## Na2PdBr6 (P21/c)
r2SCAN+rVV10 results
volume: 26.2 Å³ per atom

## AlZnLa (C2/m, #12)
r2SCAN meta-GGA results
volume: 23.1 Å³ per atom